* CeRhHg2In3 (P-4m2): DFT (LDA) density of states N(E) averaged over approximately E_F ± 0.2 eV 1.182 states/eV per atom, spin polarization near E_F 51.02 %, maximum local spin moment 0.560 μ_B